GeBi2Te4 (space group R3m) by HSE12+SOC (remark: doubtful: the gap is so narrow that the bands may be crossed or inverted) -> computed band gap 0.03 eV [experiment: GeBi2Te4 (R-3m): band gap = 0.18 eV]
Sc4Te3SeS3 (space group C2) by HSE06 -> computed band gap 1.65 eV